Simulation summary

| formula | space group | case | theory | remark | result |
|---|---|---|---|---|---|
| monoclinic Ba$_{2}$LaAg$_{5}$S$_{6}$ | C2/m, No. 12 | tellurium-for-sulfur substitution (TeS) (next to 5 Ag), substituted fraction x = 1/12 | LDA | - | calculated largest E$_{g}$ near the Fermi energy 1.135 eV; calculated E$_{LUMO}$ − E$_{HOMO}$ 1.135 eV |
| orthorhombic BaCa$_{2}$ZnSe$_{4}$ | Cmcm, No. 63 | neutral vacancy on the selenium sublattice (VSe) (next to 4 Ca), supercell size: 32 atoms | HSE06 | doubtful: the moment doesn't fit the electron count, so bands are partly filled on this k-mesh | calculated largest E$_{g}$ near the Fermi energy 1.662 eV; calculated E$_{LUMO}$ − E$_{HOMO}$ 0.000 eV; total spin magnetic moment of the cell 0.750 μ_B; largest local spin magnetic moment μ$_{spin}$ 0.026 μ_B |